First-principles data

[r2SCAN+rVV10] amorphous HfO2 with 6.7 OH per nm², carrying the product of O-H* + RuO4 → O-RuO3(OH)*, reaction RuO3(OH)* + H2 → (RuO3(OH)·H2)* (with its H-H bond parted), 1.19 nm² cell (remark: one patch of a glass that a learned potential made): H-O distance at the transition state (a bond that the reaction forms, shorter of two) = 1.73 Å, H-O distance at the transition state (a bond that the reaction forms, longer of two) = 1.80 Å, interatomic H–H distance at the TS for a bond that breaks = 0.79 Å, lower limit of the transition-state imaginary frequency = 450 cm^-1, ZPE contribution to the energy of the transition state measured from the separated reactants = 0.09 eV
[DFT-r2SCAN] non-crystalline InGaZnO4, Zn atom (bonded to 5 O; 3.78 Å from the defect) at interstitial H (charge -1; as H on metal; nearest metals In at 1.8 Å, In at 2.0 Å, Ga at 3.0 Å, Ga at 3.0 Å and In at 3.1 Å) (remark: not checked against measurements; a learned potential made the glass; usually not the lowest form at this charge; includes a lasting rearrangement of the glass; without the cell's charged background, about 0.2 eV higher per unit of positive charge; with the core hole its sign may differ): ΔEB(Zn 1s, initial state) with respect to the pristine-film Zn average = 0.23 eV, initial-state contribution to the Zn 1s binding energy shift, referenced to the same atom with no defect present = 0.26 eV
[rev-vdW-DF2] adsorbed C2H5 on the (0001) surface of cobalt, 0.85 nm² cell (remark: a forced packing, past saturation): φ (coverage 10.6 nm⁻²) = 3.61 eV, average net Bader charge on each adsorbate at 10.6 nm^-2 = -0.32 e
[r2SCAN+rVV10] SbH3 on α-cristobalite SiO2(101) with 4.9 single silanols per nm², coverage 0.61 per nm², intact (remark: this method missed its lab check): adsorption energy E_ads (negative = exothermic) = -0.26 eV
[DFT-r2SCAN] O vacancy in the vicinity of the a-InGaZnO4/a-SiO2 interface (model no. 2), 3.4 Å into the amorphous InGaZnO4 from interface 2, total charge 0, reaction: the O vacancy + H2 → 2 H on its cations (remark: one path at one site in one model; not checked against measurements): forward activation energy = 0.54 eV, ETS − EFS = 0.84 eV, ΔE_rxn = -0.30 eV
[LAK ΔSCF on r2SCAN geometries] amorphous gallium zinc oxide with an atomic Ga:Zn ratio of 1:1, Ga atom (with a share of the trapped electrons; neighbours O at 1.86, 1.87 and 2.01 Å; nearest metal Ga at 2.38 Å; 4.33 Å from the defect) at an O vacancy holding one H (charge -1; as H on metal; the missing O was bonded to 3 Ga; nearest metals Ga at 1.8 Å, Ga at 1.9 Å, Ga at 2.3 Å, Zn at 3.1 Å and Zn at 3.2 Å) (remark: not checked against measurements; a learned potential made the glass; metals trap two of the electrons, and in HSE06 such forms are almost never as stable as charge +1; without the cell's charged background, about 0.2 eV higher per unit of positive charge): gallium 2p core-level binding energy minus its mean value in the film without defects = -0.39 eV
[transition-state theory on r2SCAN+rVV10] clean TiN (100) facet, reaction SiMe2(NMe2)2 → C6H17N2Si* + H* (by C-H scission, with the H going to the surface's N; SiMe2(NMe2)2 = bis(dimethylamino)dimethylsilane), 1.16 nm² cell, gas at 10 Pa (remark: this method missed its lab check on sticking probabilities; the product can fall back, so it assumes a further step that takes 1 s; with estimated vibrations): log10 of the net turnover frequency in s⁻¹ at 150 °C, neglecting competing reactions = -13.0, log10 of the net turnover frequency in s⁻¹ at 250 °C, neglecting competing reactions = -13.4, log10 of the net turnover frequency in s⁻¹ at 350 °C, neglecting competing reactions = -13.8, log10 of the net turnover frequency in s⁻¹ at 450 °C, neglecting competing reactions = -14.0
[transition-state theory on HSE06-D3(BJ)//r2SCAN+rVV10] otherwise H-covered Si0.5Ge0.5(001)-2×1, strained to the lattice of Si (−2.0%), reaction Si2H6(g) → SiH3* + SiH3* (dissociative adsorption; SiH3 goes to the Si atom and SiH3 to the Ge atom) at the two atoms of one dimer (bare Si and bare Ge), 2.36 nm² cell (remark: r2SCAN+rVV10 missed its lab check on barriers; one random arrangement of the alloy): log10 of the rate in s⁻¹ per unoccupied site for gas-phase reactant at 1 Torr crossing the barrier at 400 °C = 1.3, log10 of the rate in s⁻¹ per unoccupied site for gas-phase reactant at 1 Torr crossing the barrier at 600 °C = 1.5, log10 of the rate in s⁻¹ per unoccupied site for gas-phase reactant at 1 Torr crossing the barrier at 800 °C = 1.7, log10 of the rate in s⁻¹ per unoccupied site for gas-phase reactant at 1 Torr crossing the barrier at 1000 °C = 1.8, log10 of the rate constant in s⁻¹ from the adsorbed state at 400 °C = 6.9, log10 of the rate constant in s⁻¹ from the adsorbed state at 600 °C = 8.1
[HSE06 + one-dimensional multiphonon theory] wurtzite GaN (P6_3mc), Au_Ga center, net spin 2 μB at charge 0 and 1 μB at charge -1 (remark: from an extrapolated curve; other routes probably dominate; such values missed their lab check badly, and real capture can be far faster): electron capture cross section by direct multiphonon emission at 300 K for the defect in charge state 0 = 7.9e-22 cm², electron capture cross section by direct multiphonon emission at 150 K for the defect in charge state 0 = 1.4e-22 cm², electron capture cross section by direct multiphonon emission at 450 K for the defect in charge state 0 = 5.5e-21 cm², electron capture coefficient Cn at 300 K by direct multiphonon capture, initial charge state 0 = 2.1e-14 cm³/s, apparent activation energy for thermally activated electron capture, from σn(T) near 300 K, capture at charge 0 = 0.10 eV, direct MPE hole capture cross section at 300 K (initial charge -1) = 1.7e-19 cm²
[RPBE//rev-vdW-DF2] CH3CC adsorbed on Al/Sc-terminated Al3Sc(111) (remark: the same calculation in rev-vdW-DF2 missed its lab check): formation energy referenced to gas-phase CH4 and H2 = 4.42 eV
[harmonic transition-state theory on r2SCAN+rVV10//rev-vdW-DF2] elementary step Mo(CO)6* + * → Mo(CO)5* + CO* on Mo(110) (remark: the same calculation in rev-vdW-DF2 missed its lab check on barriers): log10 of the forward rate coefficient in s⁻¹ at 200 °C = 11.6, log10 of the forward rate coefficient in s⁻¹ at 300 °C = 11.8, log10 of the forward rate coefficient in s⁻¹ at 400 °C = 11.9, log10 of the backward rate constant in site⁻¹ s⁻¹ at 300 °C and unit coverages = -0.7, log10 of the reaction probability per gas-surface collision at 300 °C = 0.0
[binary-encounter-Bethe (BEB) theory on Hartree-Fock orbitals with an ωB97M-V threshold] gaseous InF(NH2)2, name: diamidofluoroindium (remark: not checked against measurements): total electron impact ionisation cross-section at 70 eV = 9.31 Å², total electron impact ionisation cross-section at 100 eV = 9.53 Å², total electron impact ionisation cross-section at 200 eV = 8.23 Å², total electron impact ionisation cross-section at 500 eV = 5.23 Å², total electron impact ionisation cross-section at 1000 eV = 3.28 Å²
[PBEsol ΔSCF on r2SCAN+rVV10 geometries] Si(100)-(2×1), with one H on each dimer atom, O atom (in C5H3F6O2; bonded to C, and to Si of the surface; accepting an H bond from O) of reacted hexafluoroacetylacetone (enol) (turned into C5H3F6O2 (with H from the slab, on Si)), coverage 0.85 per nm² (remark: not checked against measurements; other products may be lower): core-level O 1s binding-energy shift (relative to O bonded to C in gaseous Hhfac) = -1.87 eV
[one-shot HSE06 on r2SCAN+rVV10 orbitals and geometries] freestanding ZrO2 membrane with (011) faces and 8 cation layers, derived from the antipolar orthorhombic Pbca polymorph, indexed on a 10.1 × 5.3 × 5.1 Å cell, with 3 H2O taken up on each face per 74 Å² cell (remark: not checked against measurements; sensitive to the arrangement of H; the k-mesh can miss a band edge): E_vac − E_CBM(bulk) at the surface with the higher vacuum level = 1.96 eV, electron affinity measured from the bulk EC to the lower of the two surface vacuum levels = 1.93 eV
[transition-state theory on HSE06-D3(BJ)//r2SCAN+rVV10] amorphous Al2O3 with 7.2 OH/nm², tetrakis(dimethylamido)molybdenum adsorbed on a full inhibitor layer of bis(dimethylamino)dimethylsilane (bound by SiMe2(NMe2)2 + H* → SiC4H12N* + C2H7N; 1.8 per nm²), less one molecule per cell,, 1.11 nm² cell (remark: not checked against measurements; its electronic state is in doubt; one patch of a glass that a learned potential made; the slab has a lower form; with estimated vibrations): Arrhenius Ea for molecular desorption at 250 °C = 1.34 eV, log10 of the first-order rate constant for molecular desorption in s⁻¹ at 150 °C = 7.2, log10 of the first-order rate constant for molecular desorption in s⁻¹ at 250 °C = 10.2, log10 of the first-order rate constant for molecular desorption in s⁻¹ at 350 °C = 12.3
[PBEsol on rescaled r2SCAN geometries] Rh (Fm-3m), I_i center, most stable site, I taken from HI with release of H2 (remark: not checked against measurements; the small cell strains the interstitial, raising its energy): solution energy E_sol excluding zero-point energy = 8.65 eV, solution energy with zero-point vibrational energy (ZPVE) evaluated at the r2SCAN level = 8.69 eV
[PBE0-D3(BJ)//ωB97X-D3(BJ)] gas-phase DI channel e⁻ + GaClBr → 2e⁻ + GaCl⁺ + Br (remark: not checked against measurements): thermochemical reaction threshold ΔE(0 K) = 11.42 eV
[ωB97M-V//ωB97X-D3(BJ)] gas-phase ion-pair formation e⁻ + SiMe3(StBu) → SiMe2(StBu)⁺ + CH3⁻ + e⁻ (remark: not checked against measurements): thermochemical reaction threshold ΔE(0 K) = 9.57 eV
[r2SCAN on PBEsol geometries] RhAl (Pm-3m), randomly placed interstitial O atoms, 2.8 per 100 lattice sites: g(EF), electronic density of states per atom at the Fermi level = 0.23 states/(eV atom)
[rev-vdW-DF2] titanium incorporated at one Si lattice site 3.0 Å beneath the NiSi2(111) surface (Si-terminated): height h of Ti above the top atoms of the bare surface = -2.95 Å, Ti displacement from the ideal lattice site = 0.09 Å, minimum Ti–Ni interatomic distance = 2.34 Å, minimum Ti–Si interatomic distance = 2.69 Å, partial charge on Ti from Bader analysis = 1.26 e, max. host atom displacement = 0.12 Å
[DFT-r2SCAN] amorphous In-Ga-Zn oxide (In:Ga:Zn = 5:1:6), O atom (bonded to 2 In and 2 Zn at 2.06 to 2.14 Å), defect-free, quenched sample 1 (remark: such values missed their lab check; a learned potential made the glass): ¹⁷O C_Q = -2.81 MHz, η (EFG) = 0.04
[HSE06-D3//r2SCAN+rVV10] butanal adsorbed on hydroxylated anatase TiO2(001), with 4.7 terminal OH per nm², coverage 0.78 per nm², intact (remark: not checked against measurements; the real surface's reconstruction is left out; at best metastable, as a reacted form is lower in r2SCAN+rVV10; a bond of the surface opens): adsorption energy E_ads (negative = exothermic) = -0.83 eV
[rev-vdW-DF2//r2SCAN+rVV10] Ru(0001) with its terrace covered by 4.0 F per nm², etch step *RuO3 + *F → RuO3F(g) (the Ru is an adatom, and takes F from the terrace), 1.01 nm² cell (remark: not checked against measurements; a higher saddle may lie on the way; a lower path may exist; other bonds change too; the path was followed in a higher electronic state): activation energy barrier = 0.46 eV
[r2SCAN-D4//ωB97X-D3(BJ)] the gas-phase dissociative ionization e⁻ + SnMe2(vinyl) → SnMe2 + C2H3⁺ + 2 e⁻ (remark: not checked against measurements): thermochemical reaction threshold ΔE(0 K) = 10.72 eV
[RPBE//rev-vdW-DF2] reaction Mo(N(CH3)2)3* → Mo(N(CH3)2)2* + N(CH3)2* on Si-terminated hexagonal MoSi2(10-11) (remark: the saddle has no imaginary mode on a rigid slab; the top lies below the separated reactants or products): forward barrier Ea,fwd, referenced to the adsorbed reactant = -0.07 eV
[rev-vdW-DF2] cyclo[CH2CH2CH2CH2CHCH]* → cyclo[CH2CH2CH2CHCHCH]* + H* on Si-terminated tetragonal WSi2(112): C–H distance in the transition state, breaking bond = 1.32 Å, imaginary frequency of the transition state (magnitude, rigid slab) = 454 cm^-1, q_Bader(ads) at the TS = -0.60 e, ZPE difference between transition state and initial state = -0.18 eV
[vdW-DF2] SiHMe3 adsorbed on W(110), with half a layer of O in threefold hollows (2×1), coverage 0.88 per nm², intact (remark: not checked against measurements): adsorption energy E_ads (negative = exothermic) = -0.62 eV
[PBEsol on r2SCAN geometries] amorphous Ga2O3 with one added Na atom, charge +1, mean over cells (remark: not checked against measurements; a learned potential made the glass): barrier for 10 Å migration out of its deepest site = 2.41 eV
[r2SCAN-D4/SMD//B3LYP-D4] combined attack of HF and H3O⁺ on a Si(OSiH3)2(OH)-OH cluster representing SiO2 with Si–O bond rupture in aqueous medium, 3 further explicit waters, etchant at 1 mol/L, its parts already together, associative path (remark: this method missed its lab check; in ωB97M-V/SMD it lies below a neighboring minimum, so is no barrier from that side): free energy of the hydrogen-transfer transition state TS2 with respect to the isolated reactants at 25 °C = 40.3 kJ mol⁻¹, Gibbs free energy of TS3 (H transfer) relative to the separated reactants at 25 °C = 36.3 kJ mol⁻¹, TS4 Gibbs energy ΔG referenced to the separate reactants at 25 °C (transfer of hydrogen) = 33.3 kJ mol⁻¹
[ωB97X-D3(BJ)] ZrF4 + SiH4 → Zr(SiH3)F3 + HF silylation transition state in the gas phase, singlet path: length of the developing hydrogen–fluorine bond = 1.06 Å, Mayer bond order (MBO) of the H–F bond being formed = 0.60
[HSE06 ΔSCF on r2SCAN geometries] amorphous In-Ga-Zn-O (In:Ga:Zn = 2:1:1), In atom (with a share of the trapped electrons; neighbours O at 2.14, 2.18, 2.18 and 2.35 Å; nearest metal In at 2.80 Å; 4.04 Å from the defect) at interstitial H (charge -1; as a hydroxyl; nearest metals In at 2.6 Å, In at 2.7 Å, Zn at 2.8 Å, Ga at 2.8 Å and Zn at 3.2 Å) (remark: not checked against measurements; a learned potential made the glass; it may ionize in a larger cell; metals trap two of the electrons, and in HSE06 such forms are almost never as stable as charge +1; without the cell's charged background, about 0.2 eV higher per unit of positive charge): indium 3d core-level binding energy minus its mean value in the film without defects = -0.81 eV
[DFT-r2SCAN] amorphous indium zinc oxide with an atomic In:Zn ratio of 2:1, O atom (bonded to 4 In; 2.81 Å from the defect) at interstitial H (charge -1; as H on metal; nearest metals Zn at 1.7 Å, In at 2.0 Å, Zn at 2.7 Å, In at 2.8 Å and In at 3.2 Å) (remark: not checked against measurements; a learned potential made the glass; usually not the lowest form at this charge; without the cell's charged background, about 0.2 eV higher per unit of positive charge; with the core hole its sign may differ): ΔEB(O 1s, initial state) with respect to the pristine-film O average = -0.25 eV, initial-state contribution to the O 1s binding energy shift, referenced to the same atom with no defect present = -0.06 eV